Calculated properties

r2SCAN+rVV10 gives NpSe2I12 (R-3m) a n(Np 6d) per atom summed over filled states of 2.3, a n(Np 5f) per atom summed over filled states of 4.0, a band center ε_5f − E_VBM of occupied Np states of -0.95 eV, a n(Se 4p) per atom summed over filled states of 3.9, a n(I 5p) per atom summed over filled states of 5.1 and a band center ε_5p − E_VBM of occupied I states of -1.49 eV.

DFT (r2SCAN) gives Au6 Cu5 Zn1 (P2/m) a n(Cu 3d) per atom summed over filled states of 9.8, an occupied Cu 3d band center relative to the Fermi level of -2.56 eV, a n(Au 5d) per atom summed over filled states of 9.8, an occupied Au 5d band center relative to the Fermi level of -4.93 eV, a n(Zn 3d) per atom summed over filled states of 10 and an occupied Zn 3d band center relative to the Fermi level of -7.84 eV.

r2SCAN+rVV10 predicts that Cs2 Se1 Te2 Ti1 (P-1) has a n(Te 5p) per atom summed over filled states of 4.8, a band center ε_5p − E_VBM of occupied Te states of -1.00 eV, a n(Se 4p) per atom summed over filled states of 4.8 and a band center ε_4p − E_VBM of occupied Se states of -2.43 eV.

DFT (r2SCAN) predicts that Ho4RhIn (F-43m) has a n(In 5p) per atom summed over filled states of 2.4 and an occupied In 5p band center relative to the Fermi level of -2.24 eV.

DFT (r2SCAN) gives Ge5 La2 (Cmmm) a n(La 5d) per atom summed over filled states of 2.2, an occupied La 5d band center relative to the Fermi level of -2.53 eV, a n(La 4f) per atom summed over filled states of 0.2, an occupied La 4f band center relative to the Fermi level of -1.56 eV, a n(Ge 4s) per atom summed over filled states of 1.4 and an occupied Ge 4s band center relative to the Fermi level of -8.02 eV.

DFT (r2SCAN) gives Ba2 In1 O4 (I4/mmm) a n(O 2p) per atom summed over filled states of 5.1 and an occupied O 2p band center relative to the Fermi level of -1.29 eV.

DFT (r2SCAN) gives Cu1 Mn4 S8 (F-43m) a n(Cu 3d) per atom summed over filled states of 9.6, an occupied Cu 3d band center relative to the Fermi level of -2.72 eV, a n(Mn 3d) per atom summed over filled states of 5.2, an occupied Mn 3d band center relative to the Fermi level of -4.00 eV, a n(S 3p) per atom summed over filled states of 4.7 and an occupied S 3p band center relative to the Fermi level of -3.84 eV.

DFT (r2SCAN) gives In4 Ir1 Pd1 Sr2 (Amm2) a n(In 5p) per atom summed over filled states of 2.3 and an occupied In 5p band center relative to the Fermi level of -2.61 eV.